DFT results

We ran hybrid DFT (HSE06) on TeSe3O [P1] (-2% biaxial strain parallel to (010)) and found that its lattice constant a is 4.409 Å, its lattice constant b is 6.536 Å, its lattice constant c is 10.24 Å, its density is 4.429 g/cm³, its mean distance to the nearest neighbour is 2.165 Å and its shortest distance from Te to its first shell of neighbours is 1.830 Å.
When CuAu-I-type MnPd (+2% uniaxial deformation along [001]) is calculated with DFT (r2SCAN), the mean transverse strain is -0.867 %.
We ran DFT (r2SCAN) on SrZnOTe [P63mc] (+0.75% biaxial strain parallel to (10-10)) and found that its calculated smallest direct gap is 2.379 eV.
When CaBiO3 [R3] is calculated with r2SCAN+D3(BJ)-ATM, the volume is 14.7 Å³ per atom.